Computed values

compound	symmetry	system	functional	lattice parameter along the a axis [angstrom]	b lattice parameter [angstrom]	cell length c [angstrom]	average bond length at the dopant site (5 nearest neighbors) [angstrom]	change in cell volume per atom [%]
La2Pt3InSi4	C222, orthorhombic	Ge at the Si position (site 3 of 3), sublattice concentration 1/12	r2SCAN meta-GGA	6.104	6.105	10.29	2.705	0.621